Task: estimate the ωB97M-V//ωB97X-D3(BJ) result for the product complex of the gas-phase oxygen transfer Ir(EtCp) + N2O → IrO(EtCp) + N2 (triplet) (remark: not checked against measurements; strong spin-orbit coupling is left out).
Answer: H(298 K) − ΣH(free reactants, 298 K) -356.7 kJ/mol

Task: estimate the r²SCAN-D4/SMD//B3LYP-D4 result for HF + Si(OH)3(OHf(OH)3) → SiF(OH)3 + Hf(OH)4 (in water) (purely implicit solvation in pure water, undissociated molecules at 1 M) (remark: checked against only a few measurements; the continuum hydrates HF too weakly).
Answer: reaction free energy at 25 °C -23.0 kJ/mol

Task: estimate the r²SCAN result for a Zn atom (bonded to 5 O; 3.54 Å from the defect) at an O vacancy holding one H (charge -1; as H on metal; the missing O was bonded to 1 In and 3 Zn; nearest metals In at 1.4 Å, Zn at 2.2 Å, Zn at 2.4 Å, Zn at 3.0 Å and In at 3.2 Å) in glassy InGaZnO4 (remark: such values missed their lab check; a learned potential made the glass; metals trap two of the electrons, and in HSE06 such forms are almost never as stable as charge +1; includes a lasting rearrangement of the glass; the sign means little, as η is near 1).
Answer: ⁶⁷Zn quadrupole coupling C_Q (eQV_zz/h) -7.9 MHz and asymmetry ηQ of the quadrupole coupling tensor 0.96

Task: estimate the rev-vdW-DF2 result for the reaction CH3C(CH)CH3* → CH3C(C)CH3* + H* on Ni(111) (remark: this method missed its lab check).
Answer: activation energy from the adsorbed reactant 0.27 eV

Task: estimate the r²SCAN on r²SCAN+rVV10 geometries result for a surface C atom (bonded to 3 H, and to C of the adsorbate; 0.5 Å above the adsorbate-free surface's top heavy atom) beside reacted CO (turned into C2H3O (with CH3 from the slab, on Si)) on low-cristobalite SiO2(101) with surface Si–CH3 species at an areal density of 4.9 nm⁻² (surface coverage 0.61 nm⁻²) (remark: other products may be lower).
Answer: net Bader charge of the carbon atom in the ground state -0.07 e and final-state Bader charge of C, including the core-hole charge -1.15 e

Q: What does PBE0-D3(BJ) give for the gas-phase reaction InH2(vinyl) → InH3 + C2H2 (remark: not checked against measurements)?
A: The single-step barrier height in enthalpy at 298 K is 211.7 kJ/mol and the ΔS^‡ for one step at 298 K, 1 bar is -7 J/(mol K).

Q: What does PBEsol + Landauer transport give for S substituting for Ni at the Σ3 (112)[1-10] symmetric tilt grain boundary in CsCl-type NiAl (2.49 solute atoms per nm²) (remark: the same calculation in r2SCAN missed its lab check on pure metals' clean boundaries; may not be converged)?
A: The added area-specific resistance vs. the undoped boundary is 0.496 fΩ m², the resistance-area product is 0.776 fΩ m², the average electron reflection coefficient is 44.9 % and the Landauer G/A is 0.5789 ×10¹⁵ S/m².

Q: What does transition-state theory on rev-vdW-DF2//r²SCAN+rVV10 give for the reaction Ge2H6(g) + Cl* → GeH3* + GeH3Cl(g) (exchange with a surface group; the two bonds swap partners) at a surface Ge atom next to Si on Cl-covered Si(001)-2×1 (2.36 nm² cell) (remark: not checked against measurements; a lower path may exist)?
A: The decadic logarithm of the rate per available site in 1/s, from the gas phase over the barrier, at 1 Torr and 400 °C is -12.1, the decadic logarithm of the rate per available site in 1/s, from the gas phase over the barrier, at 1 Torr and 600 °C is -9.0, the decadic logarithm of the rate per available site in 1/s, from the gas phase over the barrier, at 1 Torr and 800 °C is -7.0, the decadic logarithm of the rate per available site in 1/s, from the gas phase over the barrier, at 1 Torr and 1000 °C is -5.6 and the log10 of the rate coefficient in s⁻¹ for crossing the barrier out of the adsorbed state at 400 °C is -3.0.

Q: What does r²SCAN+rVV10 give for the etch step (*N)2(*NH)SiF + H2O(g) → (*N)2SiF(OH)···*NH2 (H2O adding across the Si-N back bond (to *NH); biaxially strained by +4%) on β-Si3N4(0001) (NH2: 6.0 nm⁻², NH: 6.0 nm⁻²) (cell area 1.62 nm²)?
A: The highest occupied level of the slab relative to the vacuum level before reaction is -4.52 eV, the slab conduction band minimum (CBM) including surface states, relative to vacuum, before reaction is -0.54 eV and the change in outward dipole moment per cell from the initial surface to the transition state is -0.06 e Å.

Task: estimate the r²SCAN result for As_2O≡Ga• near Al2O3 on cation-terminated In0.5Ga0.5As(001) (d = 0.4 Å into In0.5Ga0.5As, measured from interface 1 (Al2O3 on the upper, cation-terminated (001) face of In0.5Ga0.5As)) (remark: one site in one model; the same calculation in HSE06 failed its lab check on Si and SiC).
Answer: defect effective U parameter centered on charge state 0 0.17 eV

Task: estimate the HSE result for Al incorporated on the Hf sublattice in baddeleyite-type HfO2 (charge 0, spin 1/2, about C1 symmetry, nucleus: Al with 6 O at 1.85 to 2.10 Å, part of the defect, 2.1 Å from the atom with the most spin) (remark: a lower, rearranged state exists).
Answer: ²⁷Al nuclear quadrupole coupling constant (NQCC) 6.30 MHz, asymmetry of the EFG tensor 0.54, N↑ − N↓ in the atom's Voronoi cell -0.007 electrons, s contribution to the site's PAW-sphere spin magnetisation -0.002 electrons, p-projected spin magnetization within the atom's PAW sphere -0.003 electrons and d-projected spin magnetization within the atom's PAW sphere -0.001 electrons

Task: estimate the harmonic transition-state theory on optB88-vdW//rev-vdW-DF2 result for the reaction SiIN(CH3)2* → N(CH3)2* + SiI* on Si/Ti-terminated C54-TiSi2(131) (axes a < b < c) (remark: the same calculation in rev-vdW-DF2 missed its lab check on barriers; a bond is so stretched that an adsorbate may be little more than its pieces; the barrier may be far too high, as the path may not begin at the reactant's lowest pose).
Answer: log10 of the forward rate constant in s⁻¹ at 200 °C -3.8, log10 of the forward rate constant in s⁻¹ at 300 °C -0.7 and log10 of the forward rate constant in s⁻¹ at 400 °C 1.6

Task: estimate the PBE0-D3(BJ)//ωB97X-D3(BJ) result for the gas-phase dissociative electron attachment e⁻ + CHF2 → CF2⁻ + H (remark: not checked against measurements).
Answer: minimum energy thermochemically required for the reaction at 0 K 2.58 eV

Task: estimate the B2GP-PLYP-D3(BJ)//ωB97X-D3(BJ) result for the negative-ion formation pathway Zn(OSiH3) + e⁻ → SiH3O⁻ + Zn in the gas phase (remark: not checked against measurements).
Answer: minimum energy thermochemically required for the reaction at 0 K -1.05 eV

Q: What does r²SCAN+rVV10 give for Gd,Ti-codoped polar orthorhombic (Pca2_1) HfO2 with Gd on 12.5% and Ti on 6.25% of the cation sites and compensating vacancies on 3.12% of the O sites (zero pressure, one Hf26Gd4Ti2O62 SQS) (remark: not checked against measurements; the polar phase is strongly distorted)?
A: The average high-frequency dielectric constant ε∞ is 4.73.

Task: estimate the rev-vdW-DF2//r²SCAN+rVV10 result for the reaction HfCl4 → HfCl3* + Cl* at a full inhibitor layer of aniline (bound by aniline → C6H6N* + ½ H2; 2.6 per nm²) on clean molybdenum (110) surface (surface cell area 1.54 nm²) (remark: not checked against measurements; the inhibitors move aside, over an unknown barrier).
Answer: final-state energy with products adsorbed, relative to reactants at infinite separation -0.32 eV

Task: estimate the CCSD(T)//ωB97X-D3(BJ) result for the gas-phase ion-pair formation e⁻ + LaEtCl2 → LaEtCl⁺ + Cl⁻ + e⁻ (remark: not checked against measurements).
Answer: minimum energy thermochemically required for the reaction at 0 K 7.08 eV

Task: estimate the PBE0-D3(BJ)//ωB97X-D3(BJ) result for gaseous SiH3(OAc) (name: (acetato)silane) (remark: not checked against measurements).
Answer: vertical ionization potential 10.51 eV and IE_ad (cation made up of loosely associated fragments) 9.70 eV

Q: What does TASK on r²SCAN geometries give for InGaZnO4 (space group R3m) doped with 3.1×10²¹ cm⁻³ Si on 25% of the In sites (crystal with separate Ga and Zn layers, neutral dopants in a periodic supercell, undoped r2SCAN lattice parameters, without SOC) (remark: not checked against measurements)?
A: The Fermi energy measured from the bottom of the conduction band in the dopant-free host with as many added electrons and a uniform neutralizing background is 1.933 eV.

Task: estimate the RPBE at r²SCAN's lattice result for Nb incorporated on the Zr sublattice paired with H in an interstitial position in monoclinic ZrO2 (charge 0, C1 symmetry, local vibrational mode: the 2nd highest of 3).
Answer: harm. freq. 1174 1/cm

Task: estimate the PBE0-D3(BJ) result for gaseous GeH3(NEtMe).
Answer: shortest Ge–H bond distance between the central atom and a ligand 1.527 angstrom, r_max(Ge–H), central atom to ligand 1.543 angstrom, Ge-L bond length (L bound through N) 1.836 angstrom, central Ge atomic charge from intrinsic atomic orbitals 0.62 e and net Bader charge on the Ge center 1.60 e

Task: estimate the ωB97M-V//ωB97X-D3(BJ) result for gaseous Ru(OH) (name: hydroxoruthenium) (remark: a ground state's spin is unsure).
Answer: Ru(5s) character of the attached electron's orbital at the anion's equilibrium geometry 62 %, Ru(4d) character of the attached electron's orbital at the anion's equilibrium geometry 12 %, O(2p) character of the attached electron's orbital at the anion's equilibrium geometry 8 %, weight of the relaxed anion's excess-electron orbital outside the span of the occupied free-atom shells 16 % and excess-electron orbital RMS radius (optimised anion) 2.2 angstrom

Q: What does rev-vdW-DF2//r²SCAN+rVV10 give for the reaction Hf(NMe2)* + F* + Ga(NMe2)3(g) → Hf(NMe2)2* + GaF(NMe2)2(g) at a top Hf atom (originally bonded to 6 F) on HfF4(100) (1.52 nm² cell) (remark: not checked against measurements; a state may be metastable)?
A: The energy change on ligand uptake is 0.31 eV.

Task: estimate the HSE result for a Si dangling bond back-bonded to three Si atoms near the HfSiO4/Si(001) interface (0.6 Å into the Si from interface 1, the upper (001) face of Si against HfSiO4, total charge 0, reaction: Si• + H2 → Si-H + H) (remark: one path at one site in one model; the released atom ends up bonded, not free; the products have a lower arrangement; this method missed its lab check).
Answer: energy of the reaction-path end point relative to the neutral dangling bond and H2 at infinite separation 1.14 eV